Computed values

1. MnCuP in P-62m, (30-32) surface: r²SCAN work function Φ 4.24 eV
2. monoclinic ZnGe2MoO8 in P2, no. 3: r²SCAN bulk modulus B 190 GPa
3. monoclinic AlRuO4 in P2/c, no. 13: r²SCAN shear modulus G 129 GPa, elastic modulus 328 GPa
4. monoclinic Sr10Ni5O19 in C2/m, no. 12, (100)-oriented surface: r²SCAN surface energy 0.63 J/m^2